Simulation summary

amorphous In-Ga-Zn oxide (In:Ga:Zn = 1:3:2), O atom (bonded to 2 Ga and 1 Zn; 3.16 Å from the defect) at an O vacancy (charge +2; the missing O was bonded to 3 Ga; nearest metals Ga at 2.3 Å, Ga at 2.6 Å, Ga at 2.8 Å, Ga at 2.8 Å and Zn at 2.9 Å); r2SCAN (remark: not checked against measurements; a learned potential made the glass; without the cell's charged background, about 0.2 eV higher per unit of positive charge; with the core hole its sign may differ); initial-state chemical shift of the O 1s binding energy from its mean in the defect-free film: 0.09 eV; ΔEB(O 1s, initial state) with respect to the same site in the defect-free cell: 0.09 eV
conversion of adsorbed Al(CH3)3 and adsorbed ScI3 into adsorbed Al(CH3)3I and adsorbed ScI2 on Al/Sc-terminated Al3Sc(111); rev-vdW-DF2 (remark: this method puts whole depositions too far uphill; an adsorbate has partly split); reaction energy at infinite separation of the adsorbed species: 1.01 eV
BCl2⁻ + GeH3 channel of dissociative attachment to B(GeH3)Cl2 in the gas phase; B2GP-PLYP-D3(BJ)//ωB97X-D3(BJ) (remark: not checked against measurements); thermochemical onset at 0 K: 2.24 eV
WSi2 (space group I4/mmm, no. 139), interstitial hydrogen; LAK + defect scattering theory (remark: not checked against measurements; only the initial slope, as a whole at.% may add far less; may not be converged with the cell's size); isotropic average of the dilute-limit defect resistivity per at.%: 7.78 μΩ cm per at.%